Simulation summary

C-doped Σ7 (321)[1̄11] symmetric tilt grain boundary in bcc W (0.94 nm² per solute atom) was studied in RPBE (remark: the same calculation in r2SCAN missed its lab check), where its ΔE_seg for the lowest-energy segregation site, bulk W interstitial reference (negative = attractive) equals -2.02 eV.